According to PBEsol ΔSCF on r²SCAN+rVV10 geometries, a surface Ir atom (bonded to 9 Ir, and to Cl of the adsorbate; 1.2 Å below the adsorbate-free surface's top heavy atom; one of 2 alike) beside intact adsorbed SiHCl3 on Ir(111) surface with a 1/4 ML (2×2) oxygen overlayer in fcc hollow sites (0.98 nm⁻² coverage) (remark: its lab check passed, but had no case like this; partly dissociated, with a bond stretched by over 18%; at best metastable, as a reacted form is lower) has a binding energy of the Ir 4f7/2 photoemission line (zero at the Fermi level, calibrated using one measured line) of 60.50 eV and a XPS chemical shift of Ir 4f7/2 from the substrate component of -0.31 eV.